According to GGA-PBE, the (110) surface of Fe3Co2Al (space group P4/mmm) (3.9 Å film) has a density of states N(E) averaged over approximately E_F ± 0.2 eV of 0.703 states/eV per atom, a spin polarization P close to the Fermi level of -44.19 % and a largest on-site spin moment of 2.885 μB.